GLLB-SC run on tetragonal aluminum gallium nitride (Al2GaN3) (I4/mmm, no. 139) finished: average electron effective mass = 0.58 m₀
vdW-DF-cx run on B1 PbS finished: mh* (harmonic average over directions) = 0.128 m₀; vs experiment: hole mass = 0.1 m_e (halite, density-of-states)
LDA run on cubic intermetallic Cs3Bi (Fm-3m, no. 225) finished: atomic volume = 45 Å^3/atom
PBEsol run on tetragonal intermetallic CuIn2 (I4/mcm, no. 140), at the lattice parameters of AgIn2 finished: frequency of the lowest Γ-point optical mode (negative values denote imaginary frequencies) = 42.43 cm⁻¹, phonon-limited basal-plane resistivity at 300 K = 16.12 μΩ·cm, c-axis ρe-ph at 300 K = 17.90 μΩ·cm, electron-phonon coupling constant λ = 1.010, 300 K electron mean free path = 5.646 nm